Calculated properties

Compound; Symmetry; Method; Mean Bader charge (K) [e]; Mean Bader charge (Na) [e]; Mean Bader charge (Br) [e]
KNa4Br5; C2/m; r2SCAN+rVV10; 0.82; 0.88; -0.86